## Co2RhTi3 [P4/mmm, #123]
PET-OMat-S (machine-learned potential) results
K_0: 158 GPa

## B3GaN4 [P3m1]
GGA-PBEsol results
K_0: 303 GPa

## Ag2AuPt [P-6m2, #187]
SevenNet-0 (machine-learned potential) results
K_0: 133 GPa

## In4BAs5 [R3m, #160]
PET-OMat-S (machine-learned potential) results
K_0: 54 GPa

## ScHg2AgSe3S [Cm, #8]
PET-OMat-S+D3(BJ) (machine-learned potential) results
K_0: 47 GPa

## Mo3Zr3N4 [R32, #155]
PET-OMAD-S (machine-learned potential) results
K_0: 239 GPa

## AlAgTi [P63/mmc, #194]
GGA-PBEsol results
K_0: 123 GPa

## Zr3SSe3Te2 [P3m1]
rVV10 results
K_0: 33 GPa